compound  symmetry  case  functional  V/N [Å3/atom]
layered MoLiO2  R-3m  at 6 GPa  LDA  8.3
ZrY2P3  I4/mmm  +0.5% (001) biaxial strain  r2SCAN  21.4